Calculated properties

crystal & space group & theory & Raman shift of the strongest line [cm⁻¹] & area % of the strongest Raman peak & Raman efficiency of the strongest peak [×10⁻⁹ per cm per sr] & sum of the scattering efficiencies of all Raman lines [×10⁻⁹ per cm per sr] & average ion-clamped dielectric constant \\
\hline
SrO2 & I4/mmm & r²SCAN & 114 & 59 & 200 & 330 & 3.10 \\
Ga7AlP8 & F-43m, cubic & r²SCAN & 357 & 64 & 440 & 690 & 9.11 \\
SrLaGa3O7 & Cmm2, orthorhombic & r²SCAN & 526 & 21 & 56 & 270 & 3.42 \\
MgInGaSe4 & I-4, tetragonal & r²SCAN+rVV10 and r²SCAN & 132 & 57 & 3300 & 5800 & 6.07 \\
YAsO3 & R3m & r²SCAN & 746 & 30 & 85 & 290 & 3.23 \\
Ca2LaSbO6 & P21/c, monoclinic & r²SCAN & 693 & 25 & 100 & 400 & 3.80 \\
Ag2MgGeO4 & I-4 & r²SCAN & 403 & 40 & 250 & 640 & 4.13 \\
Sn3PS4F3 & R3, rhombohedral & r²SCAN & 130 & 17 & 490 & 2900 & 4.35 \\
SiTe & Cm, monoclinic & r²SCAN+rVV10 and r²SCAN & 80 & 90 & 360000 & 400000 & 10.32 \\
Pb4Zr2Ta2O13 & P1 & r²SCAN & 133 & 15 & 390 & 2600 & 5.48 \\
CdIn2Se4 & I-42m, tetragonal & r²SCAN+rVV10 and r²SCAN & 133 & 49 & 4500 & 9100 & 6.80 \\
Sc2TeO6 & P321 & r²SCAN & 726 & 33 & 220 & 670 & 4.06 \\